Computed values

| Compound | Space group | System | Method | Result |
|---|---|---|---|---|
| Ag₂AlBO₄ (1 0 0) surface | I-4, tetragonal | 7.2 Å slab | HSE12s | calculated E_g^dir 2.985 eV |
| La₂ZnPtO₆ (11-20) surface | R-3, rhombohedral | 11.4 Å slab | DFT-HSE06 | calculated E_g^dir 2.214 eV |
| BeTlSbCl₆ | P3, trigonal | isolated sheet, thickness 1 layer | HSE12s | calculated E_g^dir 4.030 eV; hole effective mass m_h* harmonically averaged over directions 2.075 m₀ |
| K₄HgP₂ (11-20) surface | R-3m, rhombohedral | 8.4 Å slab | PBE0@PBE | calculated E_g^dir 1.586 eV |